| Formula | Case | Functional | Result |
|---|---|---|---|
| I-covered (4.3 atoms/nm²), Al/Ni-terminated NiAl(110) surface with one H adatom added | simulation cell of 0.94 nm² in the surface plane | rev-vdW-DF2 | closest H(ads)–Ni(surf) contact 1.69 Å; closest H(ads)–Al(surf) contact 1.90 Å |
| H* on Ni(111) | - | rev-vdW-DF2 | closest H(ads)–Ni(surf) contact 1.70 Å |